First-principles data

When an O atom (bonded to 1 In, 1 Ga and 1 Zn; 3.90 Å from the defect) at interstitial H (charge +1; as a hydroxyl; nearest metals In at 2.8 Å, Zn at 2.9 Å, In at 3.0 Å, Zn at 3.0 Å and In at 3.1 Å) in low-density amorphous InGaZnO4 (5.24 g/cm³) is calculated with HSE06 on r2SCAN geometries (remark: such values missed their lab check; a learned potential made the glass; includes a lasting rearrangement of the glass), the ¹⁷O QCC (C_Q) is 6.16 MHz.